Calculated properties

compound & system & method & result \\
\hline
the gas-phase ligand exchange GeH3Cl + AlH3 → GeH4 + AlH2Cl & - & ωB97X-D3(BJ) & Ge-Cl distance (reacting bond in the first reactant) 2.15 Å; Ge-Cl Mayer bond order (reacting bond in the first reactant) 1.01; Hirshfeld charge on the Ge in the first reactant 0.33 e; Al-H distance (reacting bond in the second reactant) 1.59 Å; Al-H Mayer bond order (reacting bond in the second reactant) 0.95; Hirshfeld charge on the Al in the second reactant 0.49 e \\
exit-channel complex of the gas-phase TaCl5 + GeH4 → TaHCl4 + GeH3Cl ligand exchange & total electron spin 0 & ωB97X-D3(BJ) & Ge-Cl distance (bond that the reaction forms) 2.20 Å; Ge-Cl Mayer bond order (bond that the reaction forms) 0.84 \\